| compound | system | theory | remark | Mo-O separation at the saddle point for the dissociating bond [Å] | net Bader charge of the adsorbate at the transition state [e] | ΔZPE‡ (forward) [eV] |
|---|---|---|---|---|---|---|
| loss of one O atom from adsorbed MoO2I2 to the Mo(321) surface, leaving MoOI2* and O*, at a CH3 precoverage of 7.2 per nm² | A = 1.11 nm² | rev-vdW-DF2 | the saddle has no imaginary mode on a rigid slab; the layer rearranges into a higher form than its reference, and a lower one may exist; the search may have missed a lower arrangement of the layer | 2.79 | -2.14 | -0.01 |